Calculated properties

| compound | case | method | remark | result |
|---|---|---|---|---|
| dissociation step [Pd(NO3)(H2O)3]⁺ = [Pd(NO3)(OH)(H2O)2] + H⁺ (aqueous) | ligand, in any protonation state: nitrate | PBE0-D3(BJ)/SMD//B3LYP-D4 with no outer waters and a literature proton hydration energy | the same calculation in ωB97M-V/SMD missed its lab check; the method's mean absolute error on like measurements is 4.1 log units | pKa at 25 °C 2.0 |
| aqueous acid–base equilibrium CH4N5⁺ ⇌ H⁺ + CH3N5 | ligand, in any protonation state: 5-aminotetrazolate | DLPNO-CCSD(T)/CBS//B3LYP-D4 plus ωB97M-V/SMD solvation with no outer waters and a literature proton hydration energy | the same calculation in ωB97M-V/SMD missed its lab check; the method's mean absolute error on like measurements is 3.2 log units | pKa at 25 °C -2.9 |
| the aqueous equilibrium [MoO2(H2PO4)2(H2O)2] ⇌ [MoO2(H2PO4)2(OH)(H2O)]⁻ + H⁺ | ligand, in any protonation state: phosphate | LC-ωPBE-D3(BJ)/SMD//B3LYP-D4 with no outer waters and a literature proton hydration energy | the same calculation in ωB97M-V/SMD missed its lab check; the method's mean absolute error on like measurements is 4.1 log units | pKa at 25 °C -3.6 |
| the aqueous equilibrium [FeCl2(H2O)4]⁺ ⇌ [FeCl2(OH)(H2O)2] + H2O + H⁺ | - | PBE0-D3(BJ)/SMD//B3LYP-D4 with no outer waters and a literature proton hydration energy | the same calculation in ωB97M-V/SMD missed its lab check; the method's mean absolute error on like measurements is 4.1 log units | pKa at 25 °C 0.7 |
| H⁺ dissociation from aqueous [WO2(O2)(OH)]⁻ to form [WO3(O2)]²⁻ | ligand, in any protonation state: peroxide | PBE0-D3(BJ)/SMD//B3LYP-D4 with no outer waters and a literature proton hydration energy | the same calculation in ωB97M-V/SMD missed its lab check; the method's mean absolute error on like measurements is 4.1 log units | pKa at 25 °C 12.4 |
| dissociation step [Ru(OH)(H2O)5]⁺ = [Ru(OH)2(H2O)4] + H⁺ (aqueous) | - | PBE0-D3(BJ)/SMD//B3LYP-D4 with 12 explicit outer waters | the same calculation in ωB97M-V/SMD missed its lab check; the method's mean absolute error on like measurements is 2.2 log units | pKa at 25 °C 8.6 |
| the aqueous equilibrium [PbF2(H2O)] ⇌ [PbF2(OH)]⁻ + H⁺ | - | PBE0-D3(BJ)/SMD//B3LYP-D4 with 12 explicit outer waters | the same calculation in ωB97M-V/SMD missed its lab check; the method's mean absolute error on like measurements is 2.2 log units | pKa at 25 °C 7.7 |
| H⁺ dissociation from aqueous [VO2F(OH)]⁻ to form [VO3F]²⁻ | - | ωB97M-V/SMD//B3LYP-D4 with 12 explicit outer waters | this method missed its lab check; the method's mean absolute error on like measurements is 1.6 log units | pKa at 25 °C 6.9; standard Gibbs energy of reaction at 25 °C 39.2 kJ/mol |
| the aqueous equilibrium [Ge(C4H4O6)(OH)2(H2O)] + H2O ⇌ [Ge(C4H4O6)(OH)3(H2O)]⁻ + H⁺ | ligand, in any protonation state: L-tartrate | ωB97M-V/SMD//B3LYP-D4 with 12 explicit outer waters | this method missed its lab check; the method's mean absolute error on like measurements is 1.6 log units | pKa at 25 °C 0.5; standard Gibbs energy of reaction at 25 °C 2.7 kJ/mol |
| reaction [VO(O2)(OH)(H2O)3] ⇌ [VO(O2)(OH)2]⁻ + 2 H2O + H⁺ in aqueous solution | ligand, in any protonation state: peroxide | LC-ωPBE-D3(BJ)/SMD//B3LYP-D4 with no outer waters and a literature proton hydration energy | the same calculation in ωB97M-V/SMD missed its lab check; the method's mean absolute error on like measurements is 4.1 log units | pKa at 25 °C -6.3 |
| the aqueous equilibrium [Zn(C3H4N2)(H2O)5]²⁺ ⇌ [Zn(C3H4N2)(OH)(H2O)3]⁺ + H2O + H⁺ | ligand, in any protonation state: pyrazole | DLPNO-CCSD(T)/CBS//B3LYP-D4 plus ωB97M-V/SMD solvation with no outer waters and a literature proton hydration energy | the same calculation in ωB97M-V/SMD missed its lab check; the method's mean absolute error on like measurements is 4.4 log units | pKa at 25 °C 6.9 |
| H⁺ release from aqueous [Cu(C5H7O2)(H2O)4]⁺ with elimination of H2O to form dissolved [Cu(C5H7O2)(OH)(H2O)2] | ligand, in any protonation state: acetylacetonate | r2SCAN-D4/SMD//B3LYP-D4 with no outer waters and a literature proton hydration energy | the same calculation in ωB97M-V/SMD missed its lab check; the method's mean absolute error on like measurements is 4.0 log units | pKa at 25 °C 8.4 |